DFT results

| compound | space group | theory | density of states within about 0.4 eV of the Fermi level [states/eV per atom] |
|---|---|---|---|
| Au5Ag2In3 | C2/c | GGA-PBEsol | 0.300 |